Compound; Symmetry; Theory; Result
Cs4U3Si4O17; Cm; r2SCAN+U; "nearest neighbours (Si–O) 1.62 Å; nearest neighbours (U–O) 2.00 Å; nearest neighbours (Cs–O) 3.00 Å"
triclinic C44H22F4N4; P-1; r2SCAN+rVV10; "nearest neighbours (C–H) 1.08 Å; nearest neighbours (C–N) 1.16 Å; nearest neighbours (C–F) 1.33 Å; nearest neighbours (C–C) 1.36 Å"
monoclinic Ag4Mg7Sr3; C2/m; r²SCAN; "nearest neighbours (Mg–Ag) 2.80 Å; nearest neighbours (Sr–Ag) 3.31 Å"
cubic Cu7YO12; Im-3; r²SCAN; "nearest neighbours (Cu–O) 1.85 Å; nearest neighbours (Y–O) 2.54 Å"
LaYSbTe; R3m; r2SCAN+rVV10; "nearest neighbours (Y–Sb) 3.06 Å; nearest neighbours (Y–Te) 3.14 Å; nearest neighbours (La–Sb) 3.19 Å"
Ta2Au; I4/mmm; r²SCAN; "nearest neighbours (Au–Au) 2.82 Å; nearest neighbours (Ta–Ta) 2.82 Å"
KPtPS4; I4/mcm; r2SCAN+rVV10; "nearest neighbours (P–S) 2.06 Å; nearest neighbours (Pt–S) 2.33 Å; nearest neighbours (K–S) 3.27 Å"
CeRhZn; Pnma; r²SCAN; "nearest neighbours (Rh–Zn) 2.63 Å; nearest neighbours (Ce–Rh) 2.78 Å"
Na2MnIr2S6; C2/m; r²SCAN; "nearest neighbours (Ir–S) 2.38 Å; nearest neighbours (Mn–S) 2.38 Å; nearest neighbours (Na–S) 2.86 Å"
tetragonal Cu3MgCa2As4; P-4m2; r²SCAN; "nearest neighbours (Cu–As) 2.39 Å; nearest neighbours (Mg–As) 2.61 Å; nearest neighbours (Ca–Cu) 3.21 Å"
triclinic C13H16ClN3O2S; P-1; r2SCAN+rVV10; "nearest neighbours (H–O) 0.97 Å; nearest neighbours (H–N) 1.02 Å; nearest neighbours (C–H) 1.08 Å; nearest neighbours (C–O) 1.24 Å; nearest neighbours (C–N) 1.33 Å; nearest neighbours (C–C) 1.35 Å"
orthorhombic In9Pt4Mg11; Cmmm; r²SCAN; "nearest neighbours (Mg–Pt) 2.68 Å; nearest neighbours (Pt–In) 2.86 Å; nearest neighbours (Mg–In) 2.98 Å"
rhombohedral In2Mg3S6; R3; r2SCAN+rVV10; "nearest neighbours (Mg–S) 2.36 Å; nearest neighbours (In–S) 2.47 Å"
rhombohedral Ta2GeC; R3m; r²SCAN; "nearest neighbours (Ta–C) 2.19 Å; nearest neighbours (Ta–Ge) 2.69 Å"
Pd8In2As; Immm; r²SCAN; "nearest neighbours (Pd–As) 2.39 Å; nearest neighbours (Pd–In) 2.74 Å; nearest neighbours (Pd–Pd) 2.78 Å"
tetragonal KRb2HTe; P4/mmm; r2SCAN+rVV10; "nearest neighbours (K–H) 2.70 Å; nearest neighbours (Rb–H) 2.75 Å; nearest neighbours (Rb–Te) 3.86 Å"
triclinic C17H8Br2F4O2; P-1; r2SCAN+rVV10; "nearest neighbours (C–H) 1.08 Å; nearest neighbours (C–O) 1.23 Å; nearest neighbours (C–F) 1.33 Å; nearest neighbours (C–C) 1.35 Å; nearest neighbours (C–Br) 1.87 Å"
hexagonal Sn6Fe6Lu; P6/mmm; r²SCAN; "nearest neighbours (Fe–Fe) 2.70 Å; nearest neighbours (Fe–Sn) 2.70 Å; nearest neighbours (Lu–Sn) 2.99 Å"
triclinic Ti5RhS10; P-1; r²SCAN; "nearest neighbours (Ti–S) 2.38 Å; nearest neighbours (Rh–S) 2.41 Å"
monoclinic Zn13Ti; C2/m; r²SCAN; "nearest neighbours (Zn–Zn) 2.56 Å; nearest neighbours (Ti–Zn) 2.65 Å"
monoclinic AuPd8Fe2; C2/m; r²SCAN; "nearest neighbours (Fe–Pd) 2.62 Å; nearest neighbours (Pd–Au) 2.73 Å"
tetragonal Zn2NiV; P4/mmm; r²SCAN; "nearest neighbours (Ni–Zn) 2.49 Å; nearest neighbours (V–V) 2.66 Å"
trigonal UHgSrBr6; P-31c; r2SCAN+rVV10; "nearest neighbours (U–Br) 2.79 Å; nearest neighbours (Sr–Br) 3.05 Å; nearest neighbours (Hg–Br) 3.48 Å"
monoclinic Fe2YLaSi4; Pm; r²SCAN; "nearest neighbours (Fe–Si) 2.27 Å; nearest neighbours (Y–Si) 2.93 Å; nearest neighbours (La–Si) 3.02 Å"
rhombohedral CuAsO3; R-3; r²SCAN; "nearest neighbours (As–O) 1.86 Å; nearest neighbours (Cu–O) 2.01 Å"
MgNiP2O7; P-1; r2SCAN+U; "nearest neighbours (P–O) 1.50 Å; nearest neighbours (Ni–O) 1.96 Å; nearest neighbours (Mg–O) 2.01 Å"
monoclinic Rh5Ni5Fe2; C2/m; r²SCAN; "nearest neighbours (Fe–Rh) 2.54 Å; nearest neighbours (Fe–Ni) 2.55 Å; nearest neighbours (Ni–Ni) 2.56 Å; nearest neighbours (Rh–Rh) 2.58 Å"
ZrGeSi; Cmcm; r²SCAN; "nearest neighbours (Si–Si) 2.40 Å; nearest neighbours (Ge–Ge) 2.64 Å; nearest neighbours (Zr–Si) 2.76 Å"
orthorhombic SnIn2Ba8; Immm; r²SCAN; "nearest neighbours (Ba–Ba) 3.55 Å; nearest neighbours (Ba–In) 3.66 Å; nearest neighbours (Ba–Sn) 3.82 Å"
tetragonal YbCaGe2N4; I-4; r²SCAN; "nearest neighbours (Ge–N) 1.87 Å; nearest neighbours (Ca–N) 2.41 Å; nearest neighbours (Yb–N) 2.41 Å"
monoclinic CmCH; C2/m; r²SCAN; "nearest neighbours (C–C) 1.32 Å; nearest neighbours (Cm–H) 2.30 Å"
monoclinic Au5Ag2Ca4; P2/m; r²SCAN; "nearest neighbours (Ag–Ag) 2.62 Å; nearest neighbours (Ag–Au) 2.69 Å; nearest neighbours (Au–Au) 2.84 Å; nearest neighbours (Ca–Au) 2.97 Å"